| formula | case | functional | length of the C-Cl bond before it breaks [Å] |
|---|---|---|---|
| otherwise H-covered 4H-SiC(0001) with bilayer steps | reaction Cl* → Cl(g) (desorption of a radical) at a surface C atom at a step's edge, a neighbouring C bears H, 2.62 nm² cell | r2SCAN+rVV10 | 1.84 |